Computed values

Compound	Space group	System	Method	Remark	Result
Zn$_3$Mg$_2$S$_4$Te	Cm	neutral interstitial Cu atom (Cu$_{i}$), 30-atom simulation cell, with respect to the elemental phases	r2SCAN+D3(BJ)-ATM	-	ΔE$_f$ 2.00 eV
Zn2SiO4	I-42d	Se substituting for Zn, 1 in 12	HSE06	doubtful: a label or description may not fit the structure that was computed	mean distance between the dopant and its 4 nearest neighbours 2.242 Å
Al$_6$GaAs$_7$	I-4m2	neutral As vacancy (VAs) (site 1 of 4), 28-atom simulation cell, with respect to the elemental phases	LDA	doubtful: it includes the strain energy of another functional's geometry	ΔE$_f$ 3.38 eV
SnSi6C4Ge3	P1	B substituting for Si (site 1 of 6), 1 in 18	r2SCAN+SOC	doubtful: it includes the strain energy of another functional's geometry	ΔE$_{sub}$ 1.55 eV